Computed values

LaTi1.5Cr0.5Al20 (#227), disordered solid solution by DFT-r2SCAN -> energy of mixing 2.5 meV/atom, alloy interaction parameter 0.150 eV per shared site, total spin moment per atom 0.02 Bohr magnetons per atom, ρ 3.32 g/cc, excess volume relative to Vegard's law 0.0 %
gallium(III) nitride, manganese substituting for gallium adjacent to zinc substituting for gallium by DFT-HSE06 -> μ_spin(q = +1) 2 Bohr magnetons, μ_spin(q = 0) 3 Bohr magnetons, μ_spin(q = -1) 4 Bohr magnetons, μ_spin(q = -2) 5 Bohr magnetons
Sr2ZnTiS5 (Cmc21), S vacancy, site 4a at 0 0.28 0.04 by DFT-HSE06 (remark: further charges may be stable; By its imaginary polar vibration the perfect crystal would distort at 0 K, and these numbers are for the undistorted form) -> (2+/+) charge transition level above the VBM 0.82 eV, (2+/+) charge transition level below the CBM 0.46 eV
T-yttrium niobate, zirconium substituting for yttrium by DFT-HSE06 (remark: further charges may be stable) -> (+/0) charge transition level above the VBM 4.48 eV, donor ionization energy (+/0) 0.98 eV
hexagonal titanium (#191), (0001) surface plane, outermost layer a half layer of Ti, subsurface 2 Ti by DFT-r2SCAN -> outward relaxation of surface Ti atoms relative to the slab center -0.23 Å
8H-zinc(II) sulfide, sulfur self-interstitial by r2SCAN with HSE06 band edges -> zero-phonon line for hole capture in charge state -2 2.60 eV, relaxation energy for hole capture in charge state -2 0.94 eV, mean phonon energy E_ph for capture of a hole by the -2 charge state 22 meV, lower bound on the Huang–Rhys factor S for hole capture in charge state -2 43.3, classical nonradiative hole-trapping barrier (defect charge -2 before capture) 0.73 eV, emission maximum assuming radiative hole capture by a center of charge -2 1.66 eV
BaAgBi0.233P0.767 (P63/mmc), random alloy by r2SCAN+rVV10 -> energy of mixing 22.4 meV/atom, alloy interaction parameter 0.375 eV per shared site, ρ 6.43 g/cc, excess volume relative to Vegard's law 0.4 %
monoclinic RuAsTe (#14), (100) surface plane, outermost layer Te, subsurface Ru, from the bulk band edges by DFT-r2SCAN -> ionization potential 5.1 eV
quartz (silicon dioxide) (#154), silicon vacancy adjacent to a lithium interstitial defect by DFT-HSE06 (remark: the host may rearrange around v_Si–Li_i(+1); the host may rearrange around v_Si–Li_i(0)) -> (+/0) charge transition level above the VBM 1.87 eV, donor ionization energy (+/0) 5.91 eV
orthorhombic barium titanium oxide (#38), tantalum substituting for titanium by r2SCAN with HSE06 band edges (remark: further charges may be stable; By its imaginary polar vibration the perfect crystal would distort at 0 K, and these numbers are for the undistorted form) -> N_unpaired (q = +1) 0.00, N_unpaired (q = 0) 1
triclinic CuTiPSe5 (#2), magnesium substituting for copper, site 2i at 0.04 0.35 0.37 by r2SCAN+rVV10 with HSE06 band edges -> full width at half maximum of the emission band at room temperature for electron capture at charge +1 0.22 eV
chalcopyrite cadmium germanium arsenide, oxygen substituting for arsenic, in the growth that favours it most by r2SCAN+rVV10 with HSE06 band edges -> defect formation enthalpy with the Fermi energy at midgap 1.66 eV